Calculated properties

compound	space group	functional	result
Nb₂O(PO₄)₂	Cmce	DFT-r2SCAN	largest spin moment within a sphere 0.44 μB; best other order less best altermagnet -21 meV per magnetic atom
EuNiIn₄	Cmcm	DFT-r2SCAN	largest spin moment within a sphere 6.85 μB